DFT (r2SCAN) gives an ultrathin sheet of niobium ditelluride (NbTe2) (remark: doubtful) a work function of 4.75 eV. DFT (PBE) gives an ultrathin sheet of CoC2N2S2 (+2% biaxial strain in its plane) a work function of 4.57 eV. r²SCAN+SOC gives a sheet of MoSnSSe3 (remark: doubtful) a work function of 5.37 eV. DFT (LDA) predicts that an ultrathin sheet of SnIn2Te4 has a work function of 5.25 eV. rev-vdW-DF2 predicts that a sheet of VMo3SeTe7 (remark: doubtful) has a work function of 4.53 eV. DFT (PBE) predicts that an ultrathin sheet of tantalum(IV) sulfide (TaS2) (+1% biaxial strain in its plane) has a work function of 5.03 eV. DFT (PBE) predicts that an ultrathin sheet of ZrMoS4 has a work function of 6.27 eV. DFT (PBE) gives a sheet of WMo3S12 a work function of 5.34 eV.